Simulation summary

formula & symmetry & case & method & remark & result & experiment \\
\hline
ordered Zr$_{0.5}$Ti$_{0.5}$S$_{2}$ & P$\bar{3}$m1, No. 164 & +3% biaxial strain in the (0001) plane & PBE+D3(BJ) & without LO-TO splitting & highest optical phonon frequency at Γ 343 cm-1 & - \\
BiSb$_{3}$Se$_{6}$ & - & isolated sheet, +1.5% biaxial strain in its plane & revPBE & - & conduction band minimum below the vacuum level 4.95 eV & - \\
half-Heusler ScNiBi & F-43m & - & DFT (PBEsol) & - & formation energy per atom -0.69 eV per atom & - \\
BiSbS$_{3}$ & - & isolated sheet, +2.4% biaxial strain in its plane & DFT (PBEsol) & - & ionisation energy 6.31 eV & - \\
ordered CdSe$_{0.25}$S$_{0.25}$Te$_{0.5}$ & Pm, No. 6 & +1.2% biaxial strain in the (001) plane & DFT (r2SCAN) & - & energy difference ΔE with respect to the unstrained lattice 1.569 meV per atom; average in-plane stress (σ$_{xx}$ + σ$_{yy}$)/2 (tensile > 0) 0.793 GPa & - \\
Co7Cu & C2/m & - & DFT (PBEsol) & - & shortest Cu–neighbor distance in the first coordination shell 2.467 Å; distance from copper to the furthest atom in its first coordination sphere 2.492 Å & - \\
Mg3ZnO4 & Pm-3m & -1% biaxial strain in the (001) plane & HSE06@PBE & - & theoretical energy band gap 4.02 eV & - \\
L12 Pt$_{3}$Mn & - & at 1.5 GPa & DFT-LDA & - & DOS near E$_{F}$ (about ±0.2 eV) 0.906 states/eV per atom; average v$_{F}$ 3.728 10⁵ m/s; spin polarization P close to the Fermi level 31.87 %; max. atomic spin moment m$_{s}$ 3.665 μB & Pt3Mn (Cu3Au type, Pm-3m) at ambient pressure: ordered moment = 3.6 μB (for Mn, 77 K, neutron diffraction and magnetization) \\
MoCs$_{3}$F$_{6}$ & Fm$\bar{3}$m, No. 225 & at 15 GPa & rSCAN & - & max. atomic spin moment m$_{s}$ 2.572 μB & - \\
titanium orthosilicate & F$\bar{4}$3m, No. 216 & - & DFT (PBE) & - & CBM effective mass 3.84 m₀ & - \\
Cu$_{3}$NiPt$_{2}$ & P$\bar{3}$m1, No. 164 & -1% biaxial strain in the (0001) plane & EAM (force field) & - & volume 12.3 Å3/atom & - \\
GaB3SbAs3 & R3m & Cm order with 50% unlike pairs & hybrid DFT (HSE06) & doubtful: the step to a band edge, which was taken from another method's bands, may not hold here & theoretical energy band gap 0.41 eV & - \\